r2SCAN+D4 predicts that N2S4O4 (space group #1) has an energy of formation of -0.30 eV/atom.